Simulation summary

| Compound | Space group | Theory | Remark | Alloy formation enthalpy from the P21/m parent compounds HfZrO<sub>4</sub> and HfSnO<sub>4</sub> [meV atom⁻¹] |
|---|---|---|---|---|
| monoclinic Hf<sub>2</sub>O<sub>8</sub>SnZr | Pm | DFT-LDA | doubtful: the cell and its end members may not have kept one structure | 8.625 |